DFT results

According to PBE+D3(BJ)+U, a neutral Zn vacancy in Mg3ZnO4 (Pm-3m) (32-atom cell) (remark: doubtful) has a net μ<sub>spin</sub> per cell of 2 μ_B.
According to PBE, the (0001) surface of Cu3Ga (P63/mmc) (4.3 Å film) (remark: doubtful) has a density of states within about 0.2 eV of the Fermi energy of 0.275 states/eV per atom.
At the rev-vdW-DF2 level, gold incorporated on the germanium sublattice (Au<sub>Ge</sub>) in GeSb<sub>2</sub>Te<sub>4</sub> (No. 160) (1 in 4) (remark: doubtful) shows a lattice constant c of 40.86 Å and an average distance from the impurity site to the 3 nearest atoms of 2.812 Å.
At the MACE-MPA-0 (machine-learned potential) level, ordered Co<sub>3</sub>NiSi<sub>1.5</sub>Ge<sub>0.5</sub> (No. 6) shows a Hill shear modulus of 89.60 GPa, a VRH Young's modulus of 236.1 GPa, a maximum zone-centre phonon frequency ω<sub>max</sub> of the modelled cell of 367.0 cm^-1, an energy relative to the composition-weighted average of Co<sub>3</sub>NiGe<sub>2</sub> and Co<sub>3</sub>NiSi<sub>2</sub> in their Pm forms of 5.240 meV atom⁻¹, a Poisson's ratio (Voigt–Reuss–Hill average) of 0.317 and a polycrystalline longitudinal sound velocity of 6.484 km s⁻¹.
According to r2SCAN, a neutral silicon-on-ruthenium antisite defect (Si<sub>Ru</sub>) in FeSi-type RuSi (32-atom cell) (remark: doubtful) has a net μ<sub>spin</sub> per cell of 0.012 μ_B.
At the PBEsol level, Ti<sub>2</sub>SO (No. 44) shows a cell length a of 2.988 Å, a cell length b of 6.106 Å, a lattice constant c of 5.332 Å, a mass density of 4.908 g/cc, a mean nearest-neighbour (NN) spacing of 2.237 Å and a smallest interatomic separation of 2.197 Å.
According to PBE, lead incorporated on the arsenic sublattice (Pb<sub>As</sub>) in proustite Ag<sub>3</sub>AsS<sub>3</sub> (1 in 4) (remark: doubtful: it includes the strain energy of another functional's geometry) has a substitutional energy of -0.17 eV.
According to HSE06, ordered Cd<sub>0.5</sub>Zn<sub>0.5</sub>Se(010) surface (No. 8) (8.3 Å film) has a CBM depth below vacuum of 3.62 eV.
At the rev-vdW-DF2 level, a free-standing 2D crystal of SnZnS<sub>2</sub> (No. 160) (3 layers) shows a mean nearest-neighbour (NN) spacing of 2.441 Å, a vertical height h between the lowest and highest atoms of 20.26 Å and an average layer spacing d<sub>avg</sub> of 7.750 Å.
At the MACE-MPA-0 (machine-learned potential) level, FeNiKAs<sub>2</sub>(100) surface (No. 119) (3.8 Å film) shows a surface energy σ of 0.76 J m-2.
According to PBEsol, SnGe<sub>2</sub>SeTe<sub>2</sub>(010) surface (No. 8) (4.2 Å film) has a CBM depth below vacuum of 4.01 eV.
At the r2SCAN level, a neutral silicon-site vacancy (V<sub>Si</sub>) in C40 CrSi<sub>2</sub> (No. 180) (27-atom cell) shows a net μ<sub>spin</sub> per cell of 4.001 μ_B and a maximum atom-resolved spin moment of 1.025 μ_B.
According to PET-OMAD-S (machine-learned potential), ordered ZnS<sub>0.8</sub>Se<sub>0.2</sub> (No. 8) has a lowest zone-center optical phonon frequency (negative if imaginary) of 64.69 cm^-1.
According to LDA, a neutral Si-on-Ge antisite in SnSi3Ge4 (P-43m) (32-atom cell, from the pure elements) has an E<sub>f</sub> of 0.05 eV.
According to vdW-DF, Ru<sub>2</sub>P(111) surface (No. 225) (9.5 Å film) (remark: doubtful: it includes the strain energy of another functional's geometry) has a surface energy σ of 1.65 J m-2.
At the PBE level, WVGe<sub>2</sub>Si<sub>2</sub>(010) surface (No. 65) (12.0 Å film) shows a density of states within about 0.2 eV of the Fermi energy of 0.531 states/eV per atom.
According to PET-MAD-S 1.6 (machine-learned potential), MoWCrO<sub>9</sub> (No. 10) (remark: doubtful: the cell and its end members may not have kept one structure) has an energy relative to the composition-weighted average of W<sub>2</sub>MoO<sub>9</sub> and Cr<sub>2</sub>MoO<sub>9</sub> in their Cmmm forms of 23.72 meV atom⁻¹.
At the PBEsol level, fluorine incorporated on the carbon sublattice (F<sub>C</sub>) (site 3 of 3) in Ti<sub>8</sub>C<sub>5</sub> (No. 166) (1 in 10) shows a density of states within about 0.4 eV of the Fermi energy of 0.508 states/eV per atom.
According to PBEsol, CaF2-type CoSi<sub>2</sub> has a density of states within about 0.2 eV of the Fermi energy of 0.350 states/eV per atom and an average Fermi velocity of 7.368 10⁵ m/s.
At the PBEsol level, tin incorporated on the silicon sublattice (Sn<sub>Si</sub>) in NiSiAs (No. 216) (1 in 8) shows a density of states within about 0.4 eV of the Fermi energy of 0.538 states/eV per atom.
According to r2SCAN, the (110) surface of rock-salt PbSe (Fm-3m) (13.2 Å film) has a mean nearest-neighbour (NN) spacing of 2.883 Å, a film thickness t from the outermost nuclear positions of 10.91 Å and a smallest interatomic separation of 2.865 Å.
At the MACE-MPA-0 (machine-learned potential) level, a neutral Sc-on-Sb antisite in rock-salt ScSb (Fm-3m) (32-atom cell, Sb-rich) shows an E<sub>f</sub> of 5.47 eV.
At the HSE06@PBE level, HfO<sub>2</sub> (No. 61) shows a calculated electronic band gap of 5.79 eV. Experimentally, HfO2 (monoclinic, P21/c) has a band gap of 5.7 eV.
At the PBEsol level, a neutral silicon-site vacancy (V<sub>Si</sub>) in WGeSi (No. 107) (27-atom cell, from the pure elements) shows an E<sub>f</sub> of 2.05 eV.
According to PBEsol, ordered YOBr<sub>0.75</sub>Cl<sub>0.25</sub> (No. 107) (remark: doubtful: it includes the strain energy of another functional's geometry) has a formation energy from the elements of -3.10 eV atom⁻¹.
At the LDA level, TaTi<sub>2</sub>ZrSi<sub>8</sub> (No. 25) shows a density of states within about 0.4 eV of the Fermi energy of 0.370 states/eV per atom.
According to WC, VTiP<sub>4</sub>O<sub>14</sub> (No. 1) (remark: doubtful: it includes the strain energy of another functional's geometry) has an energy relative to the composition-weighted average of VP<sub>2</sub>O<sub>7</sub> and TiP<sub>2</sub>O<sub>7</sub> in their P21 forms of 1.130 meV atom⁻¹.
At the r2SCAN level, a neutral zirconium-site vacancy (V<sub>Zr</sub>) in ZrSi<sub>2</sub> (No. 70) (36-atom cell) shows a density of states within about 0.4 eV of the Fermi energy of 0.373 states/eV per atom.
At the PBE level, the (11-20) surface of Hg2SeTe (P3m1) (9.1 Å film) shows a mean nearest-neighbour (NN) spacing of 2.699 Å, a film thickness t from the outermost nuclear positions of 7.585 Å and a smallest interatomic separation of 2.638 Å.
According to LDA, a free-standing 2D crystal of WSSe (No. 160) (2 layers) has a cleaving energy of 0.24 J m-2.
According to PBE, SnInAg<sub>9</sub>Sb (No. 99) has a density of states within about 0.4 eV of the Fermi energy of 0.324 states/eV per atom.
At the r2SCAN+rVV10 level, Ni<sub>2</sub>LaB<sub>2</sub>C(100) surface (No. 139) (5.7 Å film) (remark: doubtful: it includes the strain energy of another functional's geometry) shows a surface energy σ of 2.08 J m-2.